Calculated properties

HfN<sub>2</sub>Sn<sub>3</sub>Zr<sub>4</sub> [Fmmm, no. 69]
functional: DFT-HSE06
calculated E<sub>g</sub>: 0.00 eV

C<sub>4</sub>La<sub>4</sub>O<sub>3</sub>S [Cm, no. 8]
functional: RS-DDH+SOC
calculated E<sub>g</sub>: 4.14 eV

In4Se3S [Cm]
functional: r2SCAN+D3(BJ)
calculated E<sub>g</sub>: 0.95 eV

InScTi [Cmcm, no. 63]
functional: PBEsol+DMFT
calculated E<sub>g</sub>: 0.00 eV

AgBaH<sub>6</sub>Ir [F-43m, no. 216]
functional: DD-RSH-CAM
calculated E<sub>g</sub>: 5.44 eV

YAlN2 [P3m1]
functional: DFT (LDA)
calculated E<sub>g</sub>: 1.77 eV

CuNNi<sub>3</sub> [Pm-3m, no. 221]
functional: DFT (LDA)
calculated E<sub>g</sub>: 0.00 eV
measured: band gap = 0 eV (perovskite, a metal, no gap)

Pt<sub>3</sub>S<sub>5</sub>Te<sub>3</sub>Zr [P3m1, no. 156]
functional: HSE12s
calculated E<sub>g</sub>: 0.00 eV